Simulation summary

We ran r2SCAN+rVV10 on a Cu atom occupying a Pt lattice site (CuPt) (site 1 of 2) in AuBa6PdPt2 (space group R3, rhombohedral) (1 out of 6) and found that its substitution energy is 2.0 eV.
We ran r2SCAN+rVV10 on a Cd atom occupying a Sb lattice site (CdSb) (site 1 of 2) in hexagonal GeSb4Te7 (space group P-3m1, trigonal) (1 out of 16) and found that its substitution energy is -0.5 eV.
We ran DFT-HSE06 on a Mo atom occupying a vanadium lattice site (Mo(V)) in Ca2N3V (space group Cmc2_1, orthorhombic) (1 out of 6) and found that its substitution energy is 2.1 eV.
When an Ag atom occupying a Si lattice site (AgSi) in pyrite-type N2Si (1 out of 16) is calculated with r2SCAN+D4, the substitution energy is 8.4 eV.
When a Hf atom occupying a Zr lattice site (HfZr) (15-fold site) in IrNZr3 (space group Cmcm, orthorhombic) (1 out of 18) is calculated with SG4 (remark: doubtful: it includes the strain energy of another functional's geometry), the substitution energy is -0.1 eV.
When a Lu atom occupying a Ru lattice site (LuRu) in B2 AlRu (1 out of 16) is calculated with OFR2, the substitution energy is 0.9 eV.
We ran BEEF-vdW on a Co atom occupying a Zr lattice site (CoZr) in BaO3Zr (space group I4/mcm, tetragonal) (1 out of 6) (remark: doubtful: it includes the strain energy of another functional's geometry) and found that its substitution energy is 9.0 eV.
When Bi substituting for Sb (site 5 of 7) in In4Al3Sb7 (space group Cm) (1 in 21) is calculated with DFT-HSE06 (remark: doubtful: it includes the strain energy of another functional's geometry), the substitution energy is 0.4 eV.
When a Zn atom occupying an Al lattice site (ZnAl) in AlMoN2Ta2 (space group P4/nmm, tetragonal) (1 out of 8) is calculated with r2SCAN+rVV10 (remark: doubtful: it includes the strain energy of another functional's geometry), the substitution energy is 0.2 eV.
We ran DFT-r2SCAN on Pb substituting for Al in Ru2CoCu4Al (space group R3m) (1 in 4) and found that its substitution energy is 2.5 eV.
When a Co atom occupying a Cu lattice site (CoCu) in CuNaS3Zr (space group Cmcm, orthorhombic) (1 out of 6) is calculated with r2SCAN+rVV10 (remark: doubtful: it includes the strain energy of another functional's geometry), the substitution energy is 0.2 eV.
When an As atom occupying a P lattice site (AsP) in KPZn (space group P6_3/mmc, hexagonal) (1 out of 8) is calculated with DFT-PBEsol, the substitution energy is 0.1 eV.
When a Cd atom occupying a Bi lattice site (CdBi) in eulytite (Bi4O12Si3) (1 out of 8) is calculated with DFT-r2SCAN, the substitution energy is 2.3 eV.
When a Ni atom occupying a Cu lattice site (NiCu) in L12 AuCu3 (1 out of 24) is calculated with BEEF-vdW, the substitution energy is 0.1 eV.
When an Ag atom occupying a Pt lattice site (AgPt) in InMgPt2 (space group P4/mmm, tetragonal) (1 out of 16) is calculated with SevenNet-0 (machine-learned potential), the substitution energy is 1.0 eV.
When a Br atom occupying a S lattice site (BrS) (next to 1 Zn) in In2S5Zn2 (space group R3m, rhombohedral) (1 out of 20) is calculated with PET-OMat-S+D3(BJ) (machine-learned potential), the substitution energy is 0.1 eV.